DFT results

At the r2SCAN level, Ga₄AgPtY₂ [Amm2] shows a N_4d(EF) of Y in states/(eV·Y atom) of 0.51, a N_5d(EF) of Pt in states/(eV·Pt atom) of 0.14, a N_4d(EF) of Ag in states/(eV·Ag atom) of 0.056, a N_4s(EF) of Ga in states/(eV·Ga atom) of 0.021 and a N_4p(EF) of Ga in states/(eV·Ga atom) of 0.17.
According to r2SCAN, AlCrV₂ [P4/mmm] has a reflectivity at 450 nm of 53 %, a reflectivity at 550 nm of 56 %, a reflectivity at 633 nm of 58 % and a reflectivity at 650 nm of 57 %.
According to r2SCAN, Pt₂Sr [Fd3̄m] has a K0 of 131 GPa.
According to r2SCAN, Cu₃IrLa₂ [Fmmm] has an ε2 at 3 eV excluding the intraband (Drude) term of 15 and an ε2 at 5 eV excluding the intraband (Drude) term of 5.6.